| formula | space group | case | theory | remark | result |
|---|---|---|---|---|---|
| MgCd2S3 | Cmc21 | (310) surface | r2SCAN+rVV10 | - | surface energy σ 0.6 J/m^2 |
| orthorhombic Cd(NH2)I | Pmma | - | r2SCAN+D4 | - | formation energy from the elements -0.5 eV/atom |
| orthorhombic Nb3SiN | Cmcm | temperature: 300, grain: 20, mass of: N, mass: 92.9 | Boltzmann equation in r2SCAN, with N's mass set to 92.9 | without scattering by electrons; metallic, and in good metals electrons carry most of the heat; the lattice part leaves out scattering by electrons, so may be too high | b-axis lattice thermal conductivity at 300 K (BTE, r2SCAN) with the atomic mass of one element changed 10.31 W/(m K); c-axis lattice thermal conductivity at 300 K from the Boltzmann transport equation in r2SCAN with the atomic mass of one element altered 15.24 W/(m K); orientationally averaged lattice thermal conductivity κ_lat with boundary scattering in 20 nm grains and the mass of one element changed (r²SCAN-BTE, T = 300 K) 5.04 W/(m K) |
| YZrB4 | P6/mmm | (11-24) surface | r2SCAN | - | vacuum work function 3.4 eV |